Computed values

| compound | space group | functional | total magnetic moment per atom [μB/atom] |
|---|---|---|---|
| Cr3GaC2 | P6_3/mmc, #194 | HSE06 | 1.09 |
| Co2Se | Cmcm | r²SCAN+rVV10 | 0.99 |